DFT results

According to optB86b-vdW, the (11-20) surface of KIrS2 (R3m) (16.6 Å film) has a theoretical Eg of 0.43 eV.